| Crystal | Case | Method | Remark | Energy relative to AbA BaC stacking [meV per unit cell] | van der Waals gap (distance between facing atomic planes) [Å] | Potential step (top vacuum minus bottom vacuum) [mV] |
|---|---|---|---|---|---|---|
| antiparallel bilayer of CdI2-type ZnCl2 on H-MoTe2 in AbA AcB stacking | site order bottom to top, uppercase = anion, coherently strained layers | LDA | not checked against measurements | 46.15 | 3.881 | 71.0 |
| antiparallel bilayer of ZrS2 on H-MoTe2 with its upper layer shifted 5/6 of the cell's long diagonal from AbA AcB stacking | sites lettered from the bottom, anions in capitals, strained to a common lattice, AbA BaC is at 1/3 | r²SCAN+rVV10 | not checked against measurements; rough, as the gap is nearly or fully closed | 37.38 | 3.582 | -302.3 |